First-principles data

As1 Cu6 N1 (Fm3̄m) / BLYP (remark: doubtful: the cell and its end members may not have kept one structure) / enthalpy of mixing ΔH_mix from the Pm3̄m end members Cu₃N and Cu₃As 3.882 meV atom⁻¹